DFT results

Task: estimate the r2SCAN+D3(BJ) result for SnGe5P6 [Cm, no. 8] (remark: without LO-TO splitting).
Answer: highest optical phonon frequency at Γ 380 cm^-1